Task: estimate the SevenNet-0 (machine-learned potential) result for HfZr3Sb2As2 in #156.
Answer: shear modulus (Hill average) 25.68 GPa, Young's modulus (Hill average) 70.70 GPa, elastic constant C11 108.7 GPa, elastic constant C12 77.28 GPa, elastic constant C13 94.05 GPa and elastic constant C33 137.0 GPa

Task: estimate the DFT-PBEsol result for NaLaNiCuAs2 in #187 ((0001) plane strained biaxially by -1.6%).
Answer: density of states within about 0.4 eV of the Fermi level 0.492 states/eV per atom, energy relative to the unstrained cell 6.835 meV/atom and mean in-plane stress, positive in tension -3.521 GPa

Q: What does PBEsol+SOC give for TiFeNiZn in F-43m (on the lattice of TiFeNiAl)?
A: The calculated band gap is 0.00 eV.

Task: estimate the rev-vdW-DF2 result for As4SeO7 in #2.
Answer: density 4.002 g/cm³, mean distance to the nearest neighbour 1.796 Å, lattice constant a 6.835 Å, lattice constant b 7.289 Å, lattice constant c 8.625 Å and mean distance from the As site to its first shell of neighbours 1.805 Å

Q: What does optB88-vdW give for Na2K2ZnBi2 in #166?
A: The hole mass (harmonic mean over directions) is 0.805 m_e.

Task: estimate the PET-OMat-S (machine-learned potential) result for Zn2HgTe3 in P1.
Answer: energy of formation -0.24 eV/atom

Task: estimate the PBEsol+DMFT result for gamma-Ti3O5 in #15.
Answer: largest lasting moment of a d shell in the paramagnet 0.411 μB, largest instantaneous moment of a d shell 1.327 μB and mass enhancement of the quasiparticles 1.550

Q: What does DFT-PBEsol give for chalcopyrite CuAlSe2?
A: The hole mass (harmonic mean over directions) is 0.320 m_e.